r2SCAN run on Ag4Au5Al (P4/mmm, no. 123) finished: imaginary part of the interband dielectric function at 3 eV = 5.2, imaginary part of the interband dielectric function at 5 eV = 4.1
r2SCAN run on Sr2Ir2Zn (Immm) (remark: metallic, and in good metals electrons carry most of the heat) finished: B/G = 2.40, longitudinal speed of sound = 3.72 km s⁻¹, shear wave velocity = 1.93 km s⁻¹, mean sound velocity vm = 2.16 km s⁻¹, Debye temperature (ΘD) = 227 K, minimum lattice thermal conductivity = 0.52 W m-1 K-1
r2SCAN run on Ca4LaS5 (I4/mmm, no. 139) finished: real permittivity ε′ at 633 nm = 3.2, ε2 at 633 nm = 0.78
r2SCAN run on Sc2Cr2C3 (C2/m, no. 12) finished: imaginary part of the interband dielectric function at 3 eV = 11, imaginary part of the interband dielectric function at 5 eV = 10